Compound, Space group, Case, Theory, Result
Mg3NbFe8, Cm, "substitutional Pt impurity at the Fe site (PtFe) (site 3 of 4), 1-in-24 replacement", HSEsol, density of states N(E) averaged over approximately E_F ± 0.4 eV 0.455 states/eV per atom; spin polarization P close to the Fermi level -27.08 %; total magnetic moment per cell 56.46 μB; largest single-site spin moment (m_max) 3.037 μB
Cd3HgZn2Se6, Cm, "neutral vacant Se site (VSe) (next to 1 Cd, 1 Hg and 2 Zn), 36-atom cell, μ_i = μ_i(pure element)", HSE06 hybrid DFT, E_f 2.10 eV